We ran r2SCAN+rVV10 on tricarbonyl(trimethylenemethane)ruthenium adsorbed on a full inhibitor layer of (dimethylamino)trimethylsilane (bound by SiMe3(NMe2) → SiC3H9* + C2H6N*; 1.3 per nm²) on bare (001) face of TiSi2 in the C54 structure (Strukturbericht notation) (1.57 nm² periodic slab model) (remark: the slab has a lower form) and found that its shortest distance from the molecule's O to the surface's Ti is 2.24 Å, its height of the precursor's Ru above the undisturbed layer's top heavy atom is 1.7 Å and its net Bader charge of the adsorbed molecule is -0.13 e.
We ran HISS on tellurium at the oxygen position in monoclinic ZrO2 (at the O site with 4 Zr neighbors (average distance 2.21 Å), spin moment 1 μB in the +5 charge state and 0 μB in the +4 charge state, with the +4 charge state in a metastable structure) (remark: it has rearranged away from the named sites; one charge is never the lowest (negative U); an unsure charge correction) and found that its mass-weighted displacement ΔQ between the charge states (+5/+4) is 3.44 amu^½ Å and its largest displacement of an atom between the charge states (+5/+4) is 0.40 Å.
We ran DFT-HSE06 on a complex of copper at the zinc position and a hydrogen interstitial defect in wurtzite ZnO (charge +1, spin 1/2, about Cs symmetry, nucleus: O with 1 Cu at 1.90 Å and 3 Zn at 2.02 Å, 1.9 Å from the atom with the most spin) and found that its net p spin on the atom (in its PAW sphere) is 0.099 electrons.
When a surface Al atom (bonded to 6 Ru and 3 Al, and to Ru of the adsorbate; 0.1 Å above the adsorbate-free surface's top heavy atom) beside intact adsorbed Ru(EtCp)2 on clean RuAl(110) (θ = 1.00 nm⁻²) is calculated with r2SCAN ΔSCF on r2SCAN+rVV10 geometries (remark: its lab check passed, but had no case like this; partly dissociated, with a bond stretched by over 18%; at best metastable, as a reacted form is lower), the core-level Al 2p3/2 binding-energy shift (relative to the substrate's own line) is 0.26 eV, the initial-state part of the Al 2p3/2 shift (relative to the substrate's own line) is 0.41 eV and the final-state (screening) part of the Al 2p3/2 shift (relative to the substrate's own line) is -0.15 eV.
We ran RPBE//rev-vdW-DF2 on Al(CH3)2(ads) on (Al,Ni)-terminated NiAl(110) with CO(ads) already present at 8.5 nm⁻² (periodic surface cell of 0.94 square nanometres) (remark: the same calculation in rev-vdW-DF2 missed its lab check on clean surfaces) and found that its formation energy (against Al(s), CH4(g) and H2(g)) is 1.46 eV.
We ran PBE0-D3(BJ) on gaseous Cu(NEt2) and found that its Cu-N distance (centre to ligand) is 1.820 Å, its intrinsic atomic orbital charge on the central Cu is 0.47 e and its Bader charge on the central Cu is 0.43 e.
When a 5-atom Ru cluster on α-cristobalite SiO2(101) with 4.9 F per nm² is calculated with r2SCAN+rVV10 (remark: this method missed its lab check; reactions weren't searched for, so a lower one may exist), the energy of a form that breaks surface bonds, relative to the lowest intact form is -0.62 eV.
We ran rev-vdW-DF2 on surface-bound AlCl on the (111) facet of rhodium (periodic surface cell of 1.01 square nanometres) (remark: the surface itself rearranges) and found that its work function (11.9 per nm²) is 5.36 eV and its mean Bader charge per adsorbate (11.9 per nm²) is 1.16 e.
When the gas-phase dissociative ionization e⁻ + BMe2I → BMe2⁺ + I + 2 e⁻ is calculated with ωB97M-V//ωB97X-D3(BJ) (remark: not checked against measurements), the thermochemical threshold energy at 0 K is 9.55 eV.
When the aqueous conversion of [Ni(C3H5O3)(H2O)4]⁺ (octahedral, triplet, ligand bound by 1 alcohol OH and 1 carboxyl O, protonated at coordinated alcohol O) to [Ni(C3H5O3)(H2O)5]⁺ (octahedral, triplet, ligand bound by 1 carboxyl O, protonated at alcohol O) (balanced by liquid water; ligand, in any protonation state: L-lactate) is calculated with LC-ωPBE-D3(BJ)/SMD//B3LYP-D4 with no outer waters (remark: not checked against measurements), the standard Gibbs energy change at 25 °C is 13.4 kJ/mol.
We ran r2SCAN + harmonic transition-state theory on an undercoordinated Si atom with three C neighbours near the interface of 4H-SiC/SiO2 on the polar faces of the 4H-SiC (0.8 Å into the 4H-SiC from interface 1, the Si face, (0001), of 4H-SiC against SiO2, total charge 0, reaction: Si• + HCl → Si-Cl + H) (remark: one path at one site in one model; the released atom ends up bonded, not free; the reactants have a lower arrangement; only H's modes are counted, with one too many at the saddle; no tunnelling; not checked against measurements) and found that its kinetic isotope effect on the forward rate, hydrogen over deuterium (at 125 °C) is 2.5 and its kinetic isotope effect on the forward rate, hydrogen over deuterium (at 400 °C) is 1.5.
We ran LAK ΔSCF on r2SCAN geometries on a Ga atom (with a share of the trapped electrons; neighbours O at 1.84, 1.97 and 2.02 Å; nearest metal Zn at 2.58 Å; 1.48 Å from the defect) at an O vacancy holding one H (charge -1; as H on metal; the missing O was bonded to 1 In and 2 Ga; nearest metals Ga at 1.5 Å, Zn at 1.6 Å, Zn at 2.3 Å, Ga at 2.5 Å and Ga at 3.0 Å) in amorphous InGaZnO4 (a-InGaZnO4) (remark: not checked against measurements; a learned potential made the glass; metals trap two of the electrons, and in HSE06 such forms are almost never as stable as charge +1; without the cell's charged background, about 0.2 eV higher per unit of positive charge) and found that its core-level Ga 2p binding-energy shift (relative to its element's mean in the defect-free film) is -0.53 eV.